CaCl2 in Fm-3m, +3% biaxial strain in the (001) plane
functional: PBE+D4
elastic strain energy: 13.75 meV per atom
mean biaxial stress (tension positive): 2.778 GPa

WTiMoS6, sheet, +1% uniaxial strain in its plane, at right angles to a shortest lattice vector, other dimensions held
functional: GFN1-xTB (tight binding)
elastic strain energy: 0.875 meV per atom
uniaxial membrane stress (negative in compression): 0.696 N/m

CaHfCo5Ni5 in Cmm2, -2.4% uniaxial strain along [010]
functional: PET-OMat-S (machine-learned potential)
elastic strain energy: 4.140 meV per atom
σ (uniaxial, tension positive): -4.292 GPa

TaW2SnSe3S5 in P3m1, +1.6% biaxial strain in the (0001) plane
functional: rev-vdW-DF2
remark: doubtful: it includes the strain energy of another functional's geometry
elastic strain energy: 2.291 meV per atom

Cd6S3SeTe2 in P3m1, -0.75% uniaxial strain along [11-20]
functional: Stillinger-Weber (force field)
elastic strain energy: 0.370 meV per atom
σ (uniaxial, tension positive): -0.537 GPa

ordered In0.2Ga0.8As in Imm2, -1% biaxial strain in the (001) plane
functional: GFN1-xTB (tight binding)
elastic strain energy: 1.258 meV per atom
mean biaxial stress (tension positive): -0.844 GPa

cuprite (copper(I) oxide), -1.2% biaxial strain in the (111) plane
functional: SevenNet-0+D3(BJ) (machine-learned potential)
elastic strain energy: -1.081 meV per atom
mean biaxial stress (tension positive): 1.145 GPa

glaserite-type K3NaSe2O8 in P-3m1, +3% uniaxial strain along [1-100], other dimensions held
functional: MACE-MPA-0 (machine-learned potential)
elastic strain energy: 2.315 meV per atom
σ (uniaxial, tension positive): 1.389 GPa